{"compound": "defect complex of N_O and H near the interface of amorphous HfO₂ on amorphous InGa₃Zn₂O₈", "system": "z = 2.3 Å into amorphous InGa₃Zn₂O₈, with z = 0 at interface 1", "method": "TASK", "remark": "one site in one model; a metastable level in HSE06; the passivant doesn't stay bonded at the defect; includes a wider rearrangement of the stack; its depth differs with its charge; the same calculation in HSE06 missed its lab check", "defect level (+5/+4) above E_V of a-InGa₃Zn₂O₈ [eV]": 1.36, "defect level (+4/+2) above E_V of a-InGa₃Zn₂O₈ [eV]": 1.19}
{"compound": "gallium interstitial near the heterointerface of an amorphous Al₂O₃ film on amorphous InGa₃Zn₂O₈", "system": "in a-InGa₃Zn₂O₈, 1.8 Å from interface 1, nearest neighbours 4 O (q = +3) and 3 O + 1 Zn (q = +1)", "method": "HISS", "remark": "one site in one model; the glass itself may hold the carrier; includes a wider rearrangement of the stack; not converged with the cell's size; an unsure charge correction; its depth differs with its charge; the same calculation in HSE06 missed its lab check", "defect level (+3/+1) above E_V of a-InGa₃Zn₂O₈ [eV]": 3.52}